Calculated properties

## GaInCuAgTe4 (#82)
r2SCAN results
κph,a (300 K, r2SCAN BTE): 3.73 W/mK
b-axis κl at T = 300 K obtained by solving the BTE with the r²SCAN functional: 3.73 W/mK
c-axis lattice thermal conductivity at 300 K from the Boltzmann transport equation with r2SCAN: 3.47 W/mK
cutoff MFP giving half of the total lattice thermal conductivity at 300 K by the BTE with the r2SCAN meta-GGA: 128.7 nm
directionally averaged lattice thermal conductivity κl at 300 K for a monoisotopic composition (Peierls–Boltzmann equation, r2SCAN): 3.66 W/mK
4-phonon to total scattering rate ratio for heat-carrying modes (phonon BTE, r2SCAN, 300 K): 18.3 %